Calculated properties

tetragonal Ti₃Nb₂ (I4/mmm) by rev-vdW-DF2 (remark: doubtful: it includes the strain energy of another functional's geometry) → formation energy 0.07 eV/atom
Nb3V2Tl (Cmmm) by optB88-vdW (remark: doubtful: it includes the strain energy of another functional's geometry) → energy of mixing from V5Tl and Nb5Tl in the Cmmm structure 66.69 meV/atom
cubic Cu₃AsS₄ (P4̄3m), sulfur-site silicon, 1-in-16 replacement by r²SCAN (remark: doubtful: the average over energy may be far from the value at the Fermi level itself, and can even change the other way) → density of states within about 0.4 eV of the Fermi level 0.364 states/eV per atom
cubic indium digermanate (In₂Ge₂O₇) (Fd3̄m), germanium-site gallium, 1-in-8 replacement by GGA-PBEsol → calculated widest gap near the Fermi level 1.250 eV, calculated gap between filled and empty levels 0.000 eV [lab value: undoped In2Ge2O7 (C2/m): band gap = 4.43 eV]
hexagonal Fe₆CSi₂ (P6̄2m) by DFT-LDA → density of states within about 0.4 eV of the Fermi level 0.738 states/eV per atom, spin polarisation near the Fermi level -63.54 %, largest spin moment on one atom 2.243 μB
hexagonal Pt₃Ni (P6̄m2), neutral antisite nickel on the platinum sublattice (next to 12 Pt), 36-atom supercell by GGA-PBEsol → density of states within about 0.4 eV of the Fermi level 1.571 states/eV per atom, spin polarisation near the Fermi level -39.83 %, net spin moment of the cell 15.07 μB, largest spin moment on one atom 0.886 μB
monoclinic ZrTi₂Al₅ (C2/m), neutral vacant zirconium site, 32-atom supercell by HSE12 → density of states within about 0.4 eV of the Fermi level 0.366 states/eV per atom
Ti2NbCN2 (I4mm), (100) surface, 6.1 Å film by HSE → density of states within about 0.2 eV of the Fermi level 0.394 states/eV per atom
YCoGe (P4/nmm), neutral Ge vacancy, 24-atom cell, from the pure elements by GGA-PBEsol → formation energy 3.39 eV
La2ZnGa2 (C2/m) by r2SCAN+SOC → calculated band gap 0.00 eV
orthorhombic VPd₅(010) surface (Cmmm), 22.8 Å thin film by r²SCAN → magnetic moment 0.22 μB/atom
tetragonal Li₂BaGeO₄(100) surface (I4̄2m), 13.4 Å thin film by HSE → mean distance to the nearest neighbour 1.925 Å, distance between the film's outermost nuclei 12.48 Å, shortest distance between two atoms 1.742 Å